DFT results

According to transition-state theory on HSE06-D3(BJ)//r2SCAN+rVV10 with a ωB97M-V cluster correction, the etch step H2O2(g) → H2O (near the surface, with no covalent bond to it) + O (on the site's own Si and its neighbour Ge), with the surface's Si-Ge (the named bond) parted (the first reaction of H2O2 near the Si-Ge dimer bond of (*Ge)2(*GeH)SiH; Ge in place of three of the site's Si neighbours) on Si(100)-(2×1), with one H on each dimer atom (1.18 nm² cell) (remark: r2SCAN+rVV10 missed its lab check on barriers; another bond may react more easily) has a log10 of the rate of crossing the barrier in s⁻¹ (from the gas at 1 Torr, per free site, 25 °C) of -15.9, a log10 of the rate of crossing the barrier in s⁻¹ (from the gas at 1 Torr, per free site, 250 °C) of -8.0, a log10 of the rate of crossing the barrier in s⁻¹ (from the gas at 1 Torr, per free site, 600 °C) of -3.6, a log10 of the rate constant of crossing the barrier in s⁻¹ (from the adsorbed state, 25 °C) of -9.4 and a log10 of the rate constant of crossing the barrier in s⁻¹ (from the adsorbed state, 250 °C) of -0.3.
At the transition-state theory on HSE06-D3(BJ)//r2SCAN+rVV10 level, the etch step (*O)3SiH + H2O(g) → (*O)3Si(OH) + H2(g) (H2O replacing H) on α-cristobalite SiO2(101) slab terminated by 4.9 single Si–OH groups per nm² of surface (1.63 nm² surface cell) (remark: r2SCAN+rVV10 missed its lab check on barriers) shows a log10 of the rate of crossing the barrier in s⁻¹ (from the gas at 1 Torr, per free site, 250 °C) of -9.7, a log10 of the rate of crossing the barrier in s⁻¹ (from the gas at 1 Torr, per free site, 600 °C) of -5.0, a log10 of the rate constant of crossing the barrier in s⁻¹ (from the adsorbed state, 25 °C) of -18.6, a log10 of the rate constant of crossing the barrier in s⁻¹ (from the adsorbed state, 250 °C) of -5.3 and a log10 of the rate constant of crossing the barrier in s⁻¹ (from the adsorbed state, 600 °C) of 1.7.